First-principles data

Q: What does rev-vdW-DF2 give for CHCHCHCHCHO(ads) on Mo(110)?
A: The shortest bond from adsorbate C to surface Mo is 2.15 Å, the shortest bond from adsorbate H to surface Mo is 2.00 Å, the shortest bond from adsorbate O to surface Mo is 2.12 Å, the C-H bond length within the adsorbate is 1.15 Å, the longest C-C bond length within the adsorbate is 1.46 Å and the C-O bond length within the adsorbate is 1.39 Å.